crystal & system & functional & remark & highest harmonic wavenumber of H [cm-1] & net charge on H by Bader partitioning [e] \\
\hline
oxygen vacancy occupied by one hydrogen atom in amorphous InGaZnO$_{4}$ (quench rate 3 K/ps) & charge state +1, H bonded to two In atoms (1.85 and 2.04 Å), closest O 2.44 Å away from H & DFT (r2SCAN) & a learned potential made the glass; this method's wavenumbers just missed their lab check & 1494 & -0.46 \\